Calculated properties

Formula  Symmetry  Case  lab value  Theory  Remark  Result
Nb4Ga2GeC  P-3m1, trigonal  -  -  SevenNet-l3i5 (machine-learned potential)  doubtful: it relaxed to a cell whose proportions differ from the given one's by over 8%  bulk modulus B0 159 GPa
tantalum(IV) sulfide  R-3m, rhombohedral  -  a = 3.335, c = 35.85 Å (6R); TaS2 (trigonal): density 7.16 g/cm³ (powder, x-ray diffraction)  r2SCAN+D3(BJ)  -  a-axis length 3.363 Å; c 35.88 Å; crystal density 6.947 g/cm3; average nearest-neighbour interatomic distance 2.465 Å; shortest S–neighbor distance in the first coordination shell 2.465 Å; maximum first-shell bond length around sulfur 2.465 Å
Pb4CdS2Se3  R3m  at 8 GPa  -  LDA  doubtful: the gap is so narrow that the bands may be crossed or inverted  computed lowest direct bandgap 0.161 eV
barium selenide  P6_3/mmc, hexagonal  -  BaSe (Fm-3m): bulk modulus 43 GPa (high-pressure x-ray diffraction)  PBEsol  -  bulk modulus B0 39 GPa
C7H6FN3O4S2  P1, triclinic  -1.2% biaxial strain in the (001) plane  -  r2SCAN+D3(BJ)  doubtful: the cell isn't fully relaxed  harmonic average of the effective mass of holes over crystal directions 5.381 m0; strain-induced change in total energy 0.183 meV per atom; ⟨σ∥⟩ (tension positive) -0.358 GPa
CsVCl6  F-43m, cubic  -  -  SCAN  -  V/N 32.4 Å³/atom
Y5Mo2O12  C2/m  +3% uniaxial strain along [100]  -  rMS-RPBEl  -  max. atomic spin moment ms 0.335 μB
Li2Ba2AsBi  Amm2, orthorhombic  -  -  DD-r2SCANH  -  computed electronic band gap 1.37 eV
GaCoF6  R-3, rhombohedral  -  -  rMS-RPBEl  -  magnetization M 0.50 μB/atom
Sn5CdTe6  C2/m, monoclinic  +3% uniaxial strain along [010], other dimensions held  -  SG4  -  strain-induced change in total energy 6.396 meV per atom; uniaxial stress (tension positive) 2.258 GPa
In3GaAs3Sb  Amm2  -  -  PBEsol  -  Debye temperature (elastic) 238.5 K
C7H4I2Se  P2_1/m, monoclinic  -  -  rVV10  -  polycrystalline shear modulus in the Voigt-Reuss-Hill approximation 5.22 GPa; E_Hill 13.99 GPa; VRH Poisson's ratio 0.341
MnCo3Pd  Imm2, orthorhombic  -2.4% biaxial strain in the (010) plane  -  PBEsol  doubtful  electronic density of states near the Fermi level (within about 0.2 eV) 1.300 states/eV per atom; spin polarization ratio near the Fermi energy -26.06 %; max. atomic spin moment ms 1.459 μB; strain-induced change in total energy 12.64 meV per atom; ⟨σ∥⟩ (tension positive) -7.753 GPa
C28H20N2O2S2  P21/c  at 1.5 GPa  -  rVV10  -  frequency of the lowest Γ-point optical mode (negative values denote imaginary frequencies) 36.24 cm⁻¹
TlSe-type InGaSe2  I4/mcm  +2.4% uniaxial strain along [110], other dimensions held  -  r2SCAN  doubtful: the gap is so narrow that the bands may be crossed or inverted  computed lowest direct bandgap 0.149 eV
MgLuCu2  Fm-3m  -  -  HSE06  -  E_f -0.18 eV per atom